Calculated properties

When vacant O site in amorphous In–Ga–Zn oxide (In:Ga:Zn = 1:2:1) (simulation cell of 171 atoms, sample ID 4) is calculated with DD-PBE0 + transition-state theory with r2SCAN prefactors (remark: a learned potential made the glass; not checked against measurements; corrected for the glass's own relaxation), the activation energy of diffusion for the defect in the +2 charge state, 100–400 °C is 1.94 eV and the log10 of the diffusion pre-exponential factor D_0 in cm²/s, charge state +2, 100 to 400 °C is -1.4.
When V_O defect in amorphous Ga-Zn oxide, Ga/Zn = 5/1 (simulation cell of 174 atoms, sample ID 7) is calculated with HSE06 + transition-state theory with r2SCAN prefactors (remark: a learned potential made the glass; not checked against measurements), the activation energy of diffusion for the defect in the +2 charge state, 100–400 °C is 1.27 eV and the log10 of the diffusion pre-exponential factor D_0 in cm²/s, charge state +2, 100 to 400 °C is -2.2.
When interstitial H in amorphous In-Zn oxide (In:Zn = 5:1) (174-atom sample no. 2) is calculated with HSE06 (relaxed in HSE06) + transition-state theory with r2SCAN prefactors (remark: a learned potential made the glass; the activation energy is too high, to judge by measurements), the activation energy of diffusion for the defect in the +1 charge state, 100–400 °C is 1.05 eV and the log10 of the diffusion pre-exponential factor D_0 in cm²/s, charge state +1, 100 to 400 °C is -1.4.
When V_O defect in amorphous In-Zn oxide, In/Zn = 2/1 (simulation cell of 168 atoms, sample ID 3) is calculated with DD-PBE0 + transition-state theory with r2SCAN prefactors (remark: a learned potential made the glass; not checked against measurements; corrected for the glass's own relaxation; a lower path may be missing), the activation energy of diffusion for the defect in the +2 charge state, 100–400 °C is 1.20 eV and the log10 of the diffusion pre-exponential factor D_0 in cm²/s, charge state +2, 100 to 400 °C is -0.4.
When interstitial H in amorphous In-Ga-Zn oxide (In:Ga:Zn = 1:4:1) (174-atom sample no. 5) is calculated with HSE06 (relaxed in HSE06) + transition-state theory with r2SCAN prefactors (remark: a learned potential made the glass; the activation energy is too high, to judge by measurements), the activation energy of diffusion for the defect in the +1 charge state, 100–400 °C is 1.55 eV and the log10 of the diffusion pre-exponential factor D_0 in cm²/s, charge state +1, 100 to 400 °C is -0.7.
When vacant O site in amorphous In–Ga–Zn oxide (In:Ga:Zn = 10:1:1) (mean across samples) is calculated with HSE06 (relaxed in HSE06) + transition-state theory with r2SCAN prefactors (remark: a learned potential made the glass; not checked against measurements), the activation energy of diffusion for the defect in the +2 charge state, 100–400 °C is 1.28 eV.
When a-In-Ga-Zn-O (In:Ga:Zn = 3:2:1) containing an H_i defect (simulation cell of 174 atoms, sample ID 4) is calculated with DD-PBE0 + transition-state theory with r2SCAN prefactors (remark: a learned potential made the glass; the activation energy is too high, to judge by measurements), the activation energy of diffusion for the defect in the +1 charge state, 100–400 °C is 1.18 eV and the log10 of the diffusion pre-exponential factor D_0 in cm²/s, charge state +1, 100 to 400 °C is -1.8.
We ran r2SCAN + transition-state theory on low-density a-InGaZnO4 (4.75 g/cm³) with interstitial H (simulation cell of 168 atoms, sample ID 5) (remark: a learned potential made the glass; the activation energy is too high, to judge by measurements) and found that its activation energy of diffusion for the defect in the +1 charge state, 100–400 °C is 1.52 eV and its log10 of the diffusion pre-exponential factor D_0 in cm²/s, charge state +1, 100 to 400 °C is -1.1.
When interstitial H in amorphous In-Zn oxide (In:Zn = 1:3) (153-atom sample no. 1) is calculated with r2SCAN + transition-state theory (remark: a learned potential made the glass; the activation energy is too high, to judge by measurements), the activation energy of diffusion for the defect in the +1 charge state, 100–400 °C is 1.08 eV and the log10 of the diffusion pre-exponential factor D_0 in cm²/s, charge state +1, 100 to 400 °C is -1.7.
We ran HSE06 (relaxed in HSE06) + transition-state theory with r2SCAN prefactors on interstitial H in amorphous Ga2O3 (180-atom sample no. 5) (remark: a learned potential made the glass; the activation energy is too high, to judge by measurements) and found that its activation energy of diffusion for the defect in the +1 charge state, 100–400 °C is 1.38 eV and its log10 of the diffusion pre-exponential factor D_0 in cm²/s, charge state +1, 100 to 400 °C is -1.3.
When a-In-Ga-Zn-O (In:Ga:Zn = 2:1:2) containing an H_i defect (simulation cell of 161 atoms, sample ID 3) is calculated with HISS + transition-state theory with r2SCAN prefactors (remark: a learned potential made the glass; the activation energy is too high, to judge by measurements), the activation energy of diffusion for the defect in the +1 charge state, 100–400 °C is 1.10 eV and the log10 of the diffusion pre-exponential factor D_0 in cm²/s, charge state +1, 100 to 400 °C is -1.6.
When V_O defect in amorphous In-Ga oxide, In/Ga = 2/1 (simulation cell of 180 atoms, sample ID 2) is calculated with HISS + transition-state theory with r2SCAN prefactors (remark: a learned potential made the glass; not checked against measurements), the activation energy of diffusion for the defect in the +2 charge state, 100–400 °C is 1.33 eV and the log10 of the diffusion pre-exponential factor D_0 in cm²/s, charge state +2, 100 to 400 °C is -1.3.
We ran r2SCAN + transition-state theory on vacant O site in amorphous In–Ga–Zn oxide (In:Ga:Zn = 1:3:6) (simulation cell of 154 atoms, sample ID 7) (remark: a learned potential made the glass; not checked against measurements) and found that its activation energy of diffusion for the defect in the +2 charge state, 100–400 °C is 1.87 eV and its log10 of the diffusion pre-exponential factor D_0 in cm²/s, charge state +2, 100 to 400 °C is -2.2.
We ran r2SCAN + transition-state theory on a-In-Ga-Zn-O (In:Ga:Zn = 5:1:6) containing an H_i defect (simulation cell of 162 atoms, sample ID 2) (remark: a learned potential made the glass; the activation energy is too high, to judge by measurements) and found that its activation energy of diffusion for the defect in the +1 charge state, 100–400 °C is 0.95 eV and its log10 of the diffusion pre-exponential factor D_0 in cm²/s, charge state +1, 100 to 400 °C is -2.0.
We ran HSE06 (relaxed in HSE06) + transition-state theory with r2SCAN prefactors on vacant O site in amorphous In–Ga–Zn oxide (In:Ga:Zn = 4:2:3) (simulation cell of 168 atoms, sample ID 1) (remark: a learned potential made the glass; not checked against measurements) and found that its activation energy of diffusion for the defect in the +2 charge state, 100–400 °C is 1.55 eV and its log10 of the diffusion pre-exponential factor D_0 in cm²/s, charge state +2, 100 to 400 °C is -0.5.
We ran HISS + transition-state theory with r2SCAN prefactors on V_O defect in amorphous Ga-Zn oxide, Ga/Zn = 2/1 (simulation cell of 168 atoms, sample ID 2) (remark: a learned potential made the glass; not checked against measurements) and found that its activation energy of diffusion for the defect in the +2 charge state, 100–400 °C is 2.03 eV and its log10 of the diffusion pre-exponential factor D_0 in cm²/s, charge state +2, 100 to 400 °C is 0.3.